1. gaseous TiFCl3, name: trichlorofluorotitanium: G0W0@ωB97X-D3(BJ)//ωB97X-D3(BJ) (remark: not checked against measurements) ionization energy of occupied level 7, counted from the highest, degenerate levels grouped 16.5 eV, ionization energy of occupied level 8, counted from the highest, degenerate levels grouped 25.2 eV, ionization energy of occupied level 9, counted from the highest, degenerate levels grouped 36.4 eV
2. aqueous [TiO(C2H4O2)2(H2O)3]²⁺, distorted octahedral, singlet, ligand bound by 2 carboxyl O, protonated at carboxyl O ×2; ligand, in any protonation state: acetate: B3LYP-D4/C-PCM with no outer waters O–H distance for the bond involving the most positive hydrogen atom 0.972 Å, zero point energy EZP 535.6 kJ mol⁻¹, CN of Ti 6
3. bare cubic TaN(100), distorted, C atom (bonded to H and 2 C; one of 2 alike) of intact adsorbed pyrrole, coverage 0.65 per nm²: r²SCAN ΔSCF on r²SCAN+rVV10 geometries (remark: its lab check passed, but had no case like this; the thin slab distorts; the surface is metastable, as it has a lower form; the slab is probably too thin, so it may be 0.4 eV off) BE(C 1s) relative to the Fermi edge with single-line experimental calibration 284.66 eV
4. amorphous In-Ga oxide (In:Ga = 1:2), H atom (neighbours Ga at 1.70 Å (which has 4 O), In at 1.99 Å (5 O); nearest O at 2.50 and 2.50 Å) at an O vacancy holding one H (charge -1; as H on metal; the missing O was bonded to 3 In and 1 Ga; nearest metals Ga at 1.8 Å, In at 2.2 Å, In at 2.4 Å, In at 2.7 Å and Ga at 2.8 Å): LAK on r²SCAN geometries (remark: such values missed their lab check, which had only other elements; a learned potential made the glass; metals trap two of the electrons, and in HSE06 such forms are almost never as stable as charge +1; includes a lasting rearrangement of the glass) ²H NMR quadrupolar coupling parameter C_Q 0.071 MHz, electric field gradient asymmetry parameter 0.07
5. NbN [P-6m2], diffusion of interstitial Ir: optB86b-vdW on r²SCAN geometries (remark: not checked against measurements) migration barrier within the (001) plane 1.83 eV, upper limit on the migration energy for diffusion in all three dimensions 2.80 eV, transition-state solution energy of Ir, highest saddle, vs. elemental bulk Ir 13.01 eV
6. NbAl3 [I4/mmm], V migration by the vacancy mechanism, on Al's site, paired with a vacancy of Al, rich limits set by the pure elements or spontaneous vacancies, ignoring other compounds: RPBE on r²SCAN geometries (remark: the same calculation in r2SCAN missed its lab check; an upper bound; diffusion in real samples may be far faster) activation energy for diffusion including vacancy formation in the niobium-rich limit 2.39 eV, activation energy for diffusion including vacancy formation in the aluminum-rich limit 2.95 eV
7. gaseous P(tBu), name: (tert-butyl)phosphorus: binary-encounter-Bethe (BEB) theory on Hartree-Fock orbitals with an ωB97M-V threshold (remark: this method missed its lab check) peak value of the total electron ionisation cross-section Q_ion 14.4 Å²
8. HCO* on Ru(0001) bearing 3.1 pre-adsorbed N,N′-dimethylacetamidinate (Me-amd) ligands per nm², 1.59 nm² cell, Me-amd: N,N'-dimethylacetamidinate: optB88-vdW//rev-vdW-DF2 (remark: the same calculation in rev-vdW-DF2 missed its lab check on clean surfaces; an adsorbed state may be short-lived) formation energy taking CH4(g), H2O(g) and H2(g) as reference states 1.36 eV
9. hexagonal Laves phase YOs2: DFT-HSE06 (remark: not checked against measurements; the lattice has imaginary phonons at 295 K in one or more functionals; this method has a lower state, which isn't used) total Fermi surface area, summed over both spins 25.2 Å⁻², vF (Fermi-surface average) 3.97 ×10⁵ m/s, g(EF), electronic density of states per atom at the Fermi level 0.871 states/(eV atom)
10. α-Al2O3 [R-3c], Ca_Al–Ge_Al complex, charge +1, spin 1/2, about C1 symmetry, nucleus: Al with 6 O at 1.80 to 2.18 Å, 2.18 Å from the atom with the most spin: DFT-HSE06 (remark: the isotropic part lacks core polarization) smallest-magnitude principal value of the ²⁷Al hyperfine tensor -22.3 MHz, principal ²⁷Al hyperfine coupling of second-largest magnitude -23.5 MHz, ²⁷Al principal hyperfine constant Aii (largest in magnitude) -24.1 MHz
11. low-density non-crystalline InGaZnO4 (mass density 5.24 g/cm³), O vacancy holding two H (charge 0): DFT-r2SCAN (remark: not checked against measurements; a learned potential made the glass; with the core hole its sign may differ; some sites include a lasting rearrangement of the glass) mean of 9 per-site averages of the initial-state O 1s XPS binding energy shift for oxygen within 4 Å of the defect, with respect to the same atoms in its absence 0.03 eV, initial-state O 1s BE shift (avg. over O within 4 Å of the defect vs. same atoms without it, min. of 9 sites) -0.20 eV, initial-state O 1s BE shift (avg. over O within 4 Å of the defect vs. same atoms without it, max. of 9 sites) 0.17 eV, 1σ dispersion of the initial-state O 1s binding energy shift among 9 sites, averaged per site over O within 4 Å of the defect, relative to the same atoms without the defect 0.10 eV
12. SiO2 on biaxially strained Si0.75Ge0.25(110) (in-plane lattice constant of Si), Si dangling bond (backed by three Si, a centre of the Pb family) near the interface, 0.7 Å into the Si0.75Ge0.25 from interface 2, total charge 0, reaction: Si-H → H in one of that atom's back bonds: RPBE (remark: one path at one site in one model; the same calculation in HSE06 missed its lab check) forward activation energy 1.85 eV
13. V_N + F near the Al2SiO5/GaN(0001) interface, depth 0.8 Å in the GaN, N-polar (000-1) face against Al2SiO5, interface 2: DFT-HSE06 (remark: one site in one model; includes a wider rearrangement of the stack; not checked against measurements) binding energy Eb referenced to an isolated F atom, positive for a bound state, with the defect charge unchanged at +2 6.19 eV, binding energy Eb referenced to an isolated F atom, positive for a bound state, with the defect charge unchanged at +1 3.25 eV, binding energy with respect to free atomic fluorine (positive if favorable) for a Fermi level at the GaN valence band edge 5.39 eV, F binding energy Eb (free-atom reference, positive if bound, EF at GaN midgap) 5.29 eV
14. HfS2 (P-3m1) with Nb on 11.1% of the Hf sites (1.7×10²¹ cm⁻³), bulk layered crystal, periodic array of neutral dopants, at the undoped r2SCAN+rVV10 lattice, no spin-orbit coupling: HSE06 on r²SCAN+rVV10 geometries (remark: not checked against measurements; unreliable, as the coarse k-mesh may polarize the carriers falsely; its carriers are neither clearly free nor bound) VBM spin splitting (minority − majority) 0.002 eV
15. (Na, Al) co-doped layered hexagonal ZnO with 25% Na and 25% Al on the cation sites, layers held flat, no applied stress, one SQS realization with cell contents Zn24Na12Al12O48: DFT-r2SCAN (remark: not checked against measurements) relative energy with respect to the wurtzite phase 55.1 meV per formula unit
16. Nb-for-In substitution in a freestanding monolayer of InSe: dielectric-dependent range-separated hybrid r²SCAN (remark: such values missed their lab check) charge-state transition level (+/0) referenced to the VBM 1.11 eV, charge-state transition level (+/0) under the CBM 2.07 eV, ε(+1/0) − E_vac -5.84 eV, charge-state transition level (0/-) referenced to the VBM 2.91 eV, charge-state transition level (0/-) under the CBM 0.27 eV, ε(0/-1) − E_vac -4.04 eV